First-principles data

We ran RPBE on rescaled r2SCAN geometries on the Al_Cu-O_i pair in copper (Cu) [Fm-3m] (108-atom host supercell, defects separated by 1.77 Å, no host atom adjacent to both, 5 copper atoms next to the oxygen) (remark: not checked against measurements) and found that its binding energy Eb (positive values indicate an attractive interaction) is 0.693 eV.